Simulation summary

## Mo3Si (space group Pm-3n), Al on Mo's site
r2SCAN results
remark: not checked against measurements
formation energy relative to the most stable Al site in the extreme Mo-rich limit, where a native defect has zero formation energy: 3.17 eV
formation energy relative to the most stable Al site in the extreme Si-rich limit, where a native defect has zero formation energy: 0.00 eV
relative formation energy of Al (most stable site = 0) at chemical potentials midway between the two limits: 1.22 eV